Computed values

Hf3IrAu2Al3 (P31m), neutral Ir-on-Al antisite, 27-atom cell, from the pure elements by DFT (PBEsol) → energy of formation 1.0 eV